Simulation summary

With DFT (r2SCAN), we obtain for the point defect Al_Si (site 3 of 8) in ordered Hf1.5Zr1.5PdSi4 (space group Pm) (with 6.25% aluminum) a DOS near EF (about ±0.4 eV) of 0.359 states/eV per atom.

Calculations on S substituting for P (next to 6 Ru and 3 Sc) in ScRuP (space group P-62m) (16.7% S) with DFT-PBE yield a DOS near EF (about ±0.4 eV) of 0.450 states/eV per atom.

With SCAN, we obtain for Si7GeC3Sn3 (space group Cm) a DOS near EF (about ±0.4 eV) of 0.110 states/eV per atom.

Calculations on a neutral Ti vacancy in TiIrO4 (space group P-421m) (24-atom cell) with vdW-DF-cx yield a DOS near EF (about ±0.4 eV) of 0.552 states/eV per atom.

Calculations on TaNbN (tantalum niobium nitride) (space group P31m) with rSCAN yield a DOS near EF (about ±0.4 eV) of 0.376 states/eV per atom.

With DFT (r2SCAN), we obtain for W3Ti5Si6Ge2 (space group Pmm2) a DOS near EF (about ±0.4 eV) of 0.449 states/eV per atom.

Calculations on TaNb5N6 (tantalum niobium nitride) (space group P-6m2) with optB88-vdW yield a DOS near EF (about ±0.4 eV) of 0.145 states/eV per atom.

Calculations on the point defect Vac_Sn^0 (site 2 of 2) in ordered Ge0.75Sn0.25 (space group P3m1) (supercell of 32 atoms) with DFT-PBE yield a DOS near EF (about ±0.4 eV) of 0.252 states/eV per atom.

Calculations on the point defect Hg_Sb in SbVS4 (space group P-6m2) (1-in-4 replacement) with DFT (LDA) yield a DOS near EF (about ±0.4 eV) of 0.674 states/eV per atom, a spin polarisation of the electronic states near the Fermi level of -0.87 % and a largest atomic spin magnetic moment of 0.045 μB.

With DFT-PBE, we obtain for an isolated sheet of CuS (copper sulfide) (remark: doubtful: the average over energy may be far from the value at the Fermi level itself, and can even change the other way) a DOS near EF (about ±0.4 eV) of 0.398 states/eV per atom.

Calculations on the point defect Vac_Sb^0 (site 1 of 5) in ordered Ga0.6In0.4Sb (space group R3m) (supercell of 30 atoms) with DFT-PBE yield a DOS near EF (about ±0.4 eV) of 0.186 states/eV per atom.

Calculations on Ti4MoN5 (titanium molybdenum nitride) (space group C2/m) with DFT (LDA) yield a DOS near EF (about ±0.4 eV) of 0.414 states/eV per atom.